DFT (r2SCAN) gives Ca2HK2NaO20Si7Ti [#2] an elastic constant (C11) of 195 GPa, an elastic constant (C12) of 38.0 GPa, an elastic constant (C13) of 35.9 GPa, an elastic constant (C22) of 113 GPa, an elastic constant (C23) of 33.7 GPa and an elastic constant (C33) of 119 GPa.